Within rev-vdW-DF2, C [R-3m] (+1.2% biaxial strain in the (0001) plane) is found to have a lattice strain perpendicular to the (0001) planes of 0.323 %.